Computed values

LaYAl2O6 (space group R32), Pb substituting for Al, 1 in 8 / GGA-PBE (remark: doubtful: it includes the strain energy of another functional's geometry) / substitution energy 8.57 eV
Sr2Ni2SiGe (space group Pmm2), Al substituting for Ge, 1 in 4 / GGA-PBEsol / substitution energy 0.89 eV
sudburyite (PdSb) (space group P63/mmc), Bi substituting for Sb, 1 in 16 / GGA-PBE (remark: doubtful: it includes the strain energy of another functional's geometry) / substitution energy 0.18 eV
Ta2NbWC4 (space group P3m1, No. 156), Zr_Ta center (site 2 of 2), on 1 of 8 sublattice sites / GGA-PBE (remark: doubtful: it includes the strain energy of another functional's geometry) / substitution energy -0.26 eV
Al2PAs (space group P-4m2), Ge substituting for As, 1 in 8 / PBE+D3(BJ) (remark: doubtful: it includes the strain energy of another functional's geometry) / substitution energy 1.98 eV
GeP, As substituting for Ge (site 3 of 3) in a sheet, 1 in 18 / GGA-PBEsol / substitution energy 1.22 eV
Nb4CN3 (space group Cmm2, No. 35), Se_C center, on 1 of 4 sublattice sites / PET-OMat-S (machine-learned potential) / substitution energy 2.45 eV
MgPt2In3 (space group R3m, No. 160), Pd_Pt center (next to 5 In and 3 Mg), on 1 of 8 sublattice sites / GGA-PBE (remark: doubtful) / substitution energy 0.38 eV